Simulation summary

Crystal & Symmetry & Theory & Remark & Electron effective mass [m_e] \\
\hline
Cs$_2$KNb$_3$O$_9$ & P3m1 & LAK & - & 1.66 \\
KCaAs & P4/nmm & mBEEF & - & 0.29 \\
Cs$_4$ZnAs$_2$ & R$\bar{3}$m & r2SCAN & - & 0.29 \\
Ag$_2$Zn$_2$In$_2$Se$_3$S$_3$ & P1 & r2SCAN & - & 0.12 \\
RbK4AgSb2 & R-3m & vdW-DF3-opt1 & - & 0.18 \\
Pb$_2$As$_2$STe$_4$ & R3m & rVV10 & doubtful: the gap is so narrow that the bands may be inverted & 0.16 \\
Ba$_2$SrO$_3$ & Immm & r2SCAN & - & 0.51 \\
Al$_4$ZrTiO$_{10}$ & Amm2 & r2SCAN & doubtful & 3.90 \\
ScInCdSe$_3$ & Cmcm & PBEsol & - & 0.62 \\
CsRb$_2$Br$_3$F$_6$ & C2/m & PBEsol & - & 1.10 \\
Nb$_2$S$_5$ & P2$_1$/m & r2SCAN & doubtful & 0.47 \\
Fr$_2$CdTe$_2$ & Ibam & r2SCAN & - & 0.22 \\
ScAlN$_2$ & R3m & PBEsol & - & 1.28 \\
Y$_3$ScS$_8$ & P1 & r2SCAN & - & 0.49 \\
YGaO$_3$ & R3c & EV93 & - & 0.49 \\
RbY$_2$TlS$_4$ & P$\bar{6}$m2 & HSE06 & doubtful & 1.69 \\
Sb$_2$S$_2$Te & R$\bar{3}$m & optB86b-vdW & - & 0.14 \\
BAl$_3$P$_3$Sb & Amm2 & PBEsol & - & 0.33 \\
Cs$_3$GaF$_6$ & P$\bar{1}$ & r2SCAN & - & 0.44 \\
MgBeHg$_2$S$_4$ & I$\bar{4}$2m & GLLB-SC & - & 0.20 \\
Cd2Zn3Te5 & I-4m2 & r2SCAN+D3(BJ) & - & 0.11 \\
AlGeTe & R-3m & HLE16 & - & 0.10 \\
MgZn5S2Se4 & Cm & r2SCAN+D3(BJ)-ATM & - & 0.16 \\
BaMgBiH & P4/nmm & PBEsol & - & 0.31 \\
CsTaOCl$_4$ & C2 & TASK & doubtful & 5.10 \\
Ba2ScO3F & P4/nmm & r2SCAN & - & 0.63 \\
IrSnSe & P2$_1$/c & SOGGA11 & - & 2.41 \\
MgBeSnPbP$_2$As$_2$ & P1 & HISS+SOC & doubtful & 0.20 \\
Na$_2$RaSnSe$_4$ & I$\bar{4}$2m & PBEsol & - & 0.22 \\
Sc3Al3N2O6 & C2/m & PBEsol & - & 0.70 \\
tetragonal LiAuMoO4 & I-4, tetragonal & PBEsol+U & - & 0.82 \\
NaBaAlH6 & F-43m & HSE06 & - & 0.41 \\